Simulation summary

B1 indium(III) nitride, (001) facet, d_slab = 18.6 Å by GGA-PBE → work function 4.1 eV
B2 CoFe, (110) facet, d_slab = 10.0 Å by GGA-PBEsol → work function 4.2 eV
InGaSe2 (No. 123), (110) facet, d_slab = 5.8 Å by GGA-PBE → work function 4.4 eV
Ti2HgSn, (110) film, about 7 Å thick ({101} on the underlying tetragonal axes), with Zn for the outermost Hg by GGA-PBEsol → work function 4.2 eV
InSn (No. 123), (110) facet, d_slab = 7.0 Å by GGA-PBE → work function 4.0 eV
NaCl-type lutetium bismuthide, (001) facet, d_slab = 15.3 Å by r2SCAN meta-GGA → work function 4.0 eV
ZrTiSi2, (100) film, around 8 Å in thickness, indices relative to the ordered structure's axes, outermost Ti exchanged for Ni by WC → work function 4.1 eV
SnMoS4 (Cm), sheet, 1 layer by r2SCAN meta-GGA → work function 6.1 eV